r²SCAN run on ErLu2Fe9 (R-3m), (11-26) facet finished: surface energy per unit area = 1.89 J m-2
r2SCAN+rVV10 run on Gd3As2Te (P-3m1) (remark: the magnetic order is undecided) finished: maximum magnetic moment on an individual atom = 7.06 Bohr magnetons, μ_0M_s = 0.00 T, magnitude of the spin polarisation P at the Fermi energy = 0.00 %, magnetic energy difference ΔE = E_other − EFM (lowest-energy other order) = -13 meV per magnetic atom